First-principles data

crystal; space group; theory; G [GPa]; elastic modulus [GPa]; measured
Ca3GaAs3; Pnma, #62; r2SCAN meta-GGA; 32; 80; -
AuSbS; Pnma, #62; r2SCAN+rVV10; 9; 25; -
Y3SbTe2; P-3m1; r2SCAN+rVV10; 34; 87; -
m-Co4Al13; C2/m, #12; r2SCAN meta-GGA; 74; 186; -
α-ferric oxide; R-3c, #167; r2SCAN+U+rVV10; 94; 247; shear modulus 93 GPa (trigonal, 293 K, polycrystal average from single-crystal data), Young's modulus 200 GPa (hematite, approximate)
Zr3GeO; Cmcm, #63; r2SCAN meta-GGA; 82; 211; -
Ba3Ag4As4; Immm, #71; r2SCAN meta-GGA; 25; 65; -
PbLaCuS3; Pnma; r2SCAN meta-GGA; 32; 83; -
LaMgAl4; P6/mmm, #191; r2SCAN meta-GGA; 40; 100; -
MgAgAs-type TmAuSn; -; r2SCAN meta-GGA; 50; 127; -
Zr4BN; Imma; DFT (PBEsol); 66; 169; -
ScMg2Zn; F-43m, #216; r2SCAN meta-GGA; 37; 92; -